| compound | case | functional | remark | k_L (T = 300 K, boundary scattering length 20 nm) [W/m·K] | k_L (T = 300 K, boundary scattering length 100 nm) [W/m·K] | k_L (T = 300 K, boundary scattering length 1000 nm) [W/m·K] |
|---|---|---|---|---|---|---|
| 3C-silicon carbide | fluorine at an interstitial site, charge +1, no free-carrier scattering, 1e20 defects/cm³ | HSE06 (partly with r2SCAN force constants) + T-matrix and Boltzmann transport | the same calculation in r2SCAN missed its lab check on dopants that give free carriers; the defect's scattering is probably a little low; may not be converged in the phonon mesh; from a small supercell, whose images affect the defect strongly; rough, as an atom is too loosely held to be harmonic | 33.9 | 84.7 | 164 |